La₂Re₂O₇ in Fd3̄m by r2SCAN -> theoretical VBM–CBM gap 1.24 eV
Fe7Pd4Ga in P-3m1, double counting: fixed, bands: pbesol, kelvin: 600 by PBEsol+DMFT at 600 K with a fixed double counting, paramagnetic -> paramagnetic DMFT band gap 0.0 eV, max. long-lived local moment m_z (DMFT, PM phase) 2.73 μ_B, largest equal-time local moment along one axis in DMFT 2.87 μ_B